DFT results

When As2BGa2InP2 (Cm, monoclinic) is calculated with r2SCAN, the ⟨dNN⟩ for As is 2.174 Å and the ⟨dNN⟩ for P is 2.169 Å.
We ran r2SCAN on In4BAs2PSb2 (Cm) and found that its ⟨dNN⟩ for As is 2.352 Å and its ⟨dNN⟩ for P is 2.551 Å.